vapor-phase abstraction reaction of Nb(CH3)3Cl2 with hydrogen atoms producing Nb(CH2)(CH3)2Cl2 and H2 | ωB97M-V//ωB97X-D3(BJ) (remark: this method missed its lab check on transition metals' reaction enthalpies; a species has a lower, rearranged form) | ΔHr(T = 298 K) -26.0 kJ/mol | ΔG_rxn (100 °C, 1 bar) -37.2 kJ/mol | ΔG_rxn (200 °C, 1 bar) -40.7 kJ/mol | ΔG_rxn (300 °C, 1 bar) -44.3 kJ/mol | ΔG_rxn (400 °C, 1 bar) -48.0 kJ/mol
gas-phase oxidative-addition pathway from IrH(CO)3 + CH3OH to IrH2(CH3O)(CO)3 | r2SCAN-D4//ωB97X-D3(BJ) (remark: the same calculation in ωB97M-V missed its lab check on transition metals' reaction enthalpies) | ΔHr(T = 298 K) -5.9 kJ/mol
gas-phase abstraction step [Ni(dmap)2] + CH3 → [Ni(CH3N(CH2)CH2CH(CH3)O)(dmap)] + CH4, dmap: 1-dimethylamino-2-propoxide | ωB97M-V//ωB97X-D3(BJ) (ωB97X-V for some structures) (remark: this method missed its lab check on transition metals' reaction enthalpies; spin-contaminated) | ΔHr(T = 298 K) -57.3 kJ/mol | ΔG_rxn (100 °C, 1 bar) -63.7 kJ/mol | ΔG_rxn (200 °C, 1 bar) -64.7 kJ/mol | ΔG_rxn (300 °C, 1 bar) -65.6 kJ/mol | ΔG_rxn (400 °C, 1 bar) -66.3 kJ/mol
the gas-phase protolysis Ta(CH3)3Cl2 + CH3C(O)OH → Ta(CH3C(O)O)(CH3)2Cl2 + CH4 | PBE0-D3(BJ)//ωB97X-D3(BJ) (remark: the same calculation in ωB97M-V missed its lab check on transition metals' reaction enthalpies) | ΔHr(T = 298 K) -146.0 kJ/mol
gas-phase proton-transfer reaction Nb(CH3)3Cl2 + HI → Nb(CH3)3ClI + HCl | r2SCAN-D4//ωB97X-D3(BJ) (remark: the same calculation in ωB97M-V missed its lab check on transition metals' reaction enthalpies) | ΔHr(T = 298 K) 21.5 kJ/mol
abstraction Si(CH3)4(g) + NH2(g) → Si(CH2)(CH3)3(g) + NH3(g) | ωB97M-V//ωB97X-D3(BJ) | ΔHr(T = 298 K) -22.3 kJ/mol | ΔG_rxn (100 °C, 1 bar) -33.4 kJ/mol | ΔG_rxn (200 °C, 1 bar) -36.1 kJ/mol | ΔG_rxn (300 °C, 1 bar) -38.7 kJ/mol | ΔG_rxn (400 °C, 1 bar) -41.2 kJ/mol
gas-phase abstraction MoCp2Cl2 + SiH3 → MoCp2Cl + SiH3Cl | PW6B95-D3(BJ)//ωB97X-D3(BJ) (remark: the same calculation in ωB97M-V missed its lab check on transition metals' reaction enthalpies) | ΔHr(T = 298 K) -166.5 kJ/mol
gas-phase protolysis Rh(C2H4)2(acac) + HI → Rh(C2H4)2I + Hacac, Hacac: acetylacetone (enol), acac: acetylacetonate | r2SCAN-D4//ωB97X-D3(BJ) (remark: the same calculation in ωB97M-V missed its lab check on transition metals' reaction enthalpies) | ΔHr(T = 298 K) 36.3 kJ/mol
gas-phase oxidative-addition pathway from RuCl2(CO)2 + CH3OH to RuH(CH3O)Cl2(CO)2 | r2SCAN-D4//ωB97X-D3(BJ) (remark: the same calculation in ωB97M-V missed its lab check on transition metals' reaction enthalpies) | ΔHr(T = 298 K) 70.9 kJ/mol
homogeneous gas reaction in which TaBr5 and GeH4 swap ligands to yield TaHBr4 and GeH3Br | ωB97M-V//ωB97X-D3(BJ) (remark: not checked against measurements) | ΔHr(T = 298 K) 34.1 kJ/mol | ΔG_rxn (100 °C, 1 bar) 22.9 kJ/mol | ΔG_rxn (200 °C, 1 bar) 19.7 kJ/mol | ΔG_rxn (300 °C, 1 bar) 16.4 kJ/mol | ΔG_rxn (400 °C, 1 bar) 13.2 kJ/mol
homogeneous gas reaction in which MoO2Cl2 and Ga(CH3)3 swap ligands to yield MoO2(CH3)Cl and Ga(CH3)2Cl | r2SCAN-D4//ωB97X-D3(BJ) (remark: not checked against measurements) | ΔHr(T = 298 K) -26.6 kJ/mol
gas-phase proton-transfer reaction Ta(OH)3I2 + H2O → Ta(OH)4I + HI | r2SCAN-D4//ωB97X-D3(BJ) (remark: the same calculation in ωB97M-V missed its lab check on transition metals' reaction enthalpies) | ΔHr(T = 298 K) -7.6 kJ/mol
gas-phase proton-transfer reaction W(OH)2Cl4 + H2O → W(OH)3Cl3 + HCl | ωB97M-V//ωB97X-D3(BJ) (remark: this method missed its lab check on transition metals' reaction enthalpies) | ΔHr(T = 298 K) -15.5 kJ/mol | ΔG_rxn (100 °C, 1 bar) -15.3 kJ/mol | ΔG_rxn (200 °C, 1 bar) -15.6 kJ/mol | ΔG_rxn (300 °C, 1 bar) -16.0 kJ/mol | ΔG_rxn (400 °C, 1 bar) -16.5 kJ/mol
gas-phase proton-transfer reaction B(CH3)2(OH) + H2O → B(CH3)(OH)2 + CH4 | CCSD(T)//ωB97X-D3(BJ) | ΔHr(T = 298 K) -129.7 kJ/mol
abstraction WBr5(g) + SiCl3(g) → WBr4(g) + SiBrCl3(g) | PW6B95-D3(BJ)//ωB97X-D3(BJ) (remark: the same calculation in ωB97M-V missed its lab check on transition metals' reaction enthalpies; strong spin-orbit coupling is left out) | ΔHr(T = 298 K) -189.3 kJ/mol
the gas-phase oxidative addition Ir(hfac)(CO)2 + H2O → IrH(hfac)(OH)(CO)2, hfac: hexafluoroacetylacetonate | r2SCAN-D4//ωB97X-D3(BJ) (remark: the same calculation in ωB97M-V missed its lab check on transition metals' reaction enthalpies) | ΔHr(T = 298 K) 20.0 kJ/mol
homogeneous gas reaction in which CrO2Cl2 and AlH(CH3)2 swap ligands to yield CrH(O)2Cl and Al(CH3)2Cl | ωB97M-V//ωB97X-D3(BJ) (remark: not checked against measurements; a species has a lower, rearranged form) | ΔHr(T = 298 K) -99.0 kJ/mol | ΔG_rxn (100 °C, 1 bar) -103.2 kJ/mol | ΔG_rxn (200 °C, 1 bar) -104.3 kJ/mol | ΔG_rxn (300 °C, 1 bar) -105.3 kJ/mol | ΔG_rxn (400 °C, 1 bar) -106.2 kJ/mol
the gas-phase oxidative addition Rh(hfac)(CO) + SiH2Cl2 → Rh(SiH2Cl)(hfac)Cl(CO), hfac: hexafluoroacetylacetonate | ωB97M-V//ωB97X-D3(BJ) (remark: this method missed its lab check on transition metals' reaction enthalpies) | ΔHr(T = 298 K) -104.7 kJ/mol | ΔG_rxn (100 °C, 1 bar) -36.1 kJ/mol | ΔG_rxn (200 °C, 1 bar) -16.8 kJ/mol | ΔG_rxn (300 °C, 1 bar) 2.3 kJ/mol | ΔG_rxn (400 °C, 1 bar) 21.4 kJ/mol
vapor-phase protonolysis (η⁵-C5H5)Ta(CO)4 + HCOOH → Ta(HCOO)(CO)4 + CpH | PBE0-D3(BJ)//ωB97X-D3(BJ) (remark: the same calculation in ωB97M-V missed its lab check on transition metals' reaction enthalpies) | ΔHr(T = 298 K) 86.9 kJ/mol
gas-phase abstraction Cu(P(CH3)3)Cp + NH2 → Cu(P(CH2)(CH3)2)Cp + NH3 | r2SCAN-D4//ωB97X-D3(BJ) (remark: the same calculation in ωB97M-V missed its lab check on transition metals' reaction enthalpies) | ΔHr(T = 298 K) -34.4 kJ/mol
the gas-phase abstraction Al(N(CH3)2)3 + O → Al(CH3NCH2)(N(CH3)2)2 + OH | r2SCAN-D4//ωB97X-D3(BJ) | ΔHr(T = 298 K) -74.3 kJ/mol
homogeneous gas reaction in which Sn(CH3)4 and GeH4 swap ligands to yield SnH(CH3)3 and GeH3CH3 | CCSD(T)//ωB97X-D3(BJ) (remark: not checked against measurements) | ΔHr(T = 298 K) 0.3 kJ/mol
gas-phase protolysis Ti(CH3)2Cp2 + HCl → Ti(CH3)Cp2Cl + CH4 | ωB97M-V//ωB97X-D3(BJ) (remark: this method missed its lab check on transition metals' reaction enthalpies) | ΔHr(T = 298 K) -183.2 kJ/mol | ΔG_rxn (100 °C, 1 bar) -182.1 kJ/mol | ΔG_rxn (200 °C, 1 bar) -181.4 kJ/mol | ΔG_rxn (300 °C, 1 bar) -180.4 kJ/mol | ΔG_rxn (400 °C, 1 bar) -179.2 kJ/mol
gas-phase proton-transfer reaction Ta(CH3)2Cl3 + HCl → Ta(CH3)Cl4 + CH4 | r2SCAN-D4//ωB97X-D3(BJ) (remark: the same calculation in ωB97M-V missed its lab check on transition metals' reaction enthalpies) | ΔHr(T = 298 K) -147.1 kJ/mol